Computed values

Sr5NiPd3Zn (space group Cmc21) | r2SCAN meta-GGA | crystal density: 5.27 g/cm3 | formation energy with respect to competing phases: 46 meV per atom | cohesive energy: 3.15 eV per atom | D(E_F): 0.42 per eV per atom
sulvanite-type Cu3TaSe4 (space group No. 215), (311) slab | r2SCAN meta-GGA (remark: may be polar) | surface energy γ: 0.63 J m-2
tetragonal Hf2SnO6 (space group No. 136) | HSE06 hybrid DFT | net spin moment: 0.00 μB per atom
hexagonal CsNi3S4 (space group No. 191) | r2SCAN meta-GGA | formation enthalpy: -0.71 eV per atom
orthorhombic NaHgZn2InTe5 (space group No. 19) | r2SCAN+rVV10 | formation enthalpy: -0.51 eV per atom
Al4As2Se3 (space group Imm2) | r2SCAN meta-GGA | net spin moment: 0.00 μB per atom
triclinic Nd3Cu2GeTaTe4S3O28 (space group No. 1) | r2SCAN+U | crystal density: 5.39 g/cm3
tetragonal Nb2SiBAs2 (space group No. 115), (001) slab | r2SCAN meta-GGA | vacuum work function: 5.27 eV